[optB88-vdW//r²SCAN+rVV10] bare W(110), reaction Mo(NtBu)2(NMe2)2 → Mo(NtBu)2(NMe2)* + NMe2* (Mo(NtBu)2(NMe2)2 = bis(tert-butylimido)bis(dimethylamido)molybdenum) at a full inhibitor layer of butanethiol (bound by BuSH → C4H9S* + ½ H2; 6.1 per nm²), less one molecule per cell,, 1.48 nm² cell (remark: not checked against measurements; a surface atom is drawn up, over an unknown barrier; from a constrained structure, not a true saddle; the reference layer relaxed to a lower form): ΔETS (vs. separated reactants) = 5.50 eV, activation barrier from the adsorbed state = 6.55 eV, ΔETS, inhibited minus uninhibited surface, each at its best site = 10.30 eV
[ωB97M-V//r²SCAN+rVV10] a-HfO₂ slab with 6.7 surface OH per nm², reaction Hf(NMe2)4 → HfC8H24N4(H)* (in which the surface's O-H bond parts, with what it took from the surface in brackets; Hf(NMe2)4 = tetrakis(dimethylamido)hafnium) at a full inhibitor layer of butyl(dimethylamino)dimethylsilane (bound by SiMe2(nBu)(NMe2) + H* → SiC6H15* + C2H7N; 2.5 per nm²), less one molecule per cell,, 1.19 nm² supercell (remark: not checked against measurements; one patch of a glass that a learned potential made): ΔETS (vs. separated reactants) = -0.63 eV, activation barrier from the adsorbed state = 0.22 eV, reaction energy to the adsorbed products, relative to the separated reactants = -1.87 eV
[r²SCAN+rVV10] pristine (100) surface of TiN, reaction Mo(cht)(CO)3 → Mo(cht)(CO)2* + CO* (and then CO leaves to the gas; Mo(cht)(CO)3 = tricarbonyl(cycloheptatriene)molybdenum) at a full inhibitor layer of ethanol (bound by EtOH → C2H5O* + ½ H2; 6.7 per nm²), less one molecule per cell,, 1.78 nm² supercell (remark: not checked against measurements; from a constrained structure, not a true saddle): ΔETS (vs. separated reactants) = 1.03 eV, activation barrier from the adsorbed state = 1.71 eV, ΔETS, inhibited minus uninhibited surface, each at its best site = 2.09 eV